Calculations on H_i in Ta3SBr7 (Cm, monoclinic) with r²SCAN+rVV10 with HSE06 band edges yield a number of unpaired electrons in the +1 charge state of 0.00, a number of unpaired electrons in the 0 charge state of 1 and a number of unpaired electrons in the -1 charge state of 0.00.